a-Si3N4 slab carrying 4.3 F and 4.3 NH per nm² of surface, etch step (*N)2SiF2 + F2(g) → (*N)SiF3 + *NF (F2 breaking the Si-N back bond; once the site has reacted with 1 HF), central Si with r(Si–F) = 1.58, 1.58 Å and r(Si–N) = 1.72, 1.74 Å before reaction, scissile bond 1.74 Å, A_cell = 1.16 nm² by HSE06-D3(BJ)//r²SCAN+rVV10 (remark: one patch of a glass that a learned potential made; one site of one small amorphous model; the surface is metastable, as it has a lower form) → calculated HOMO–LUMO gap of the thin slab before the step, including surface states 5.05 eV, E_HOMO (slab, before reaction, vs. vacuum) -6.97 eV, energy of the lowest unoccupied state of the initial slab, referenced to vacuum -1.92 eV
α-cristobalite SiO2(101) with 4.9 single silanols per nm², reaction Y-O-H* + ZrCl4 → Y-O-ZrCl3* + HCl (next cycle's ligand exchange; following O-H* + YCp3 → O-Y(C5H5)2* + CpH and then O-Y(C5H5)2* + H2O → O-Y(C5H5)(OH)* + CpH and then O-Y(C5H5)(OH)* + H2O → O-Y(OH)2* + CpH; the grafted Y is bonded to three O and one OH of the surface), 1.63 nm² cell by r²SCAN+rVV10 (remark: a surface group had already gained or lost an atom, unlike in the equation; the starting fragment isn't quite the equation's) → calculated HOMO–LUMO gap of the thin slab before reaction (including surface states) 5.63 eV, calculated transition-state bandgap of the thin slab with surface states included 3.43 eV, calculated electronic gap of the thin slab model with its surface states following the reaction and release of any volatile product 4.91 eV